1. Cs3AgSi4 in Pmmn: r2SCAN meta-GGA E_f -0.14 eV/atom
2. La3ScSb2 in P-4m2: r2SCAN meta-GGA E_f -0.98 eV/atom
3. KSrNbO4 in P4/nmm: r2SCAN meta-GGA E_f -2.90 eV/atom
4. NaPdH in P4/mmm: r2SCAN meta-GGA E_f -0.22 eV/atom
5. LiC2O2 in C2/m: r2SCAN meta-GGA E_f -1.12 eV/atom
6. Mg2CoMoO6 in R3: r²SCAN+U E_f -2.25 eV/atom
7. Li6SnSi2O9 in Cmc21: r2SCAN meta-GGA E_f -2.45 eV/atom
8. ZrTiAl6 in Fm-3m: r2SCAN meta-GGA E_f -0.44 eV/atom
9. Tm2PtO2Se2Cl2 in P-3m1: vdW-DF-cx E_f -2.33 eV/atom
10. ThRuP in I41md: r2SCAN meta-GGA E_f -1.14 eV/atom
11. Nb2Pt3Sn3 in Imm2: r2SCAN meta-GGA E_f -0.50 eV/atom
12. ordered PtGe0.5Si0.5Se in R3: r²SCAN+rVV10 E_f -0.67 eV/atom